Simulation summary

Task: estimate the DFT (r2SCAN) result for CoAl (space group Pm-3m) (in uniaxial strain normal to (100), lateral lattice held) (remark: run without spin, though a magnetic state lies lower at the highest stress).
Answer: volume change at 18% tensile strain 18.0 %, volume change at 21% tensile strain 21.0 %, volume change at 24% tensile strain 24.0 % and volume change at 27% tensile strain 27.0 %